Computed values

| Crystal | Symmetry | System | Method | Result |
|---|---|---|---|---|
| Mg₃S₂ | R32 | - | PBE | density of electronic states g(E) within roughly 0.2 eV on either side of the Fermi level 0.397 states/eV per atom |
| V₂TiCN₂ | P6̄m2 | - | r2SCAN | density of electronic states g(E) within roughly 0.2 eV on either side of the Fermi level 0.384 states/eV per atom; spin polarization near EF -50.95 %; maximum site-projected spin moment 0.484 μ_B |
| CsCl-type cobalt monoaluminide | - | - | WC | density of electronic states g(E) within roughly 0.2 eV on either side of the Fermi level 0.410 states/eV per atom |
| rock salt yttrium monoarsenide | Fm3̄m | (001) biaxial strain, ε = -1.5% | PBE | density of electronic states g(E) within roughly 0.2 eV on either side of the Fermi level 0.112 states/eV per atom; ΔE vs. the undeformed cell 7.260 meV per atom; average in-plane normal stress (+ tensile, − compressive) -3.243 GPa |